Computed values

According to r2SCAN, a neutral La interstitial in tetragonal CaLa2Zn (space group P4/mmm, #123) (supercell of 32 atoms) has a largest shift of a host atom of 2.541 Å.